Computed values

Task: estimate the r2SCAN+rVV10 result for 4-atom cobalt cluster on the (0001) surface of ruthenium (energetically best arrangement flat on the substrate) (remark: the program warned about an electronic state).
Answer: minimum Co–Co distance within the cluster 2.52 angstrom, nearest-neighbour distance to surface Ru 2.42 angstrom, cluster net charge from Bader analysis 0.58 e, Hirshfeld-partitioned net spin moment on the supported cluster 8.3 Bohr magnetons and cluster adhesion energy referenced to the unrelaxed gas-phase cluster in its supported shape (positive means bound) 10.70 eV

Q: What does LC-ωPBE-D3(BJ)/SMD//B3LYP-D4 give for the rupture of the Si–N linkage of the Si(NH₂)₂-NH moiety in a ring-shaped silicon nitride model cluster, Si(NH₂)₂NH(SiH₂NH), by HF in water (plus 3 explicit H2O, etchant conc. 1 M, proceeding associatively) (remark: this method missed its lab check)?
A: The free energy of the pre-reaction complex with respect to the isolated reactants at 25 °C is 0.2 kJ/mol, the free energy of the Si–F bond-forming transition state TS1 relative to the isolated reactants at 25 °C is 8.0 kJ/mol, the Gibbs energy change from the separated reactants to the first intermediate (adduct) at 25 °C is -46.2 kJ/mol, the ΔG(separated reactants → TS2) at 25 °C (H transfer) is -28.3 kJ/mol, the Gibbs free energy change from the separated reactants to the second intermediate, an adduct, at 25 °C is -37.3 kJ/mol and the G(TS3, Si-N breaking + H transfer) − G(separated reactants) at 25 °C is -34.6 kJ/mol.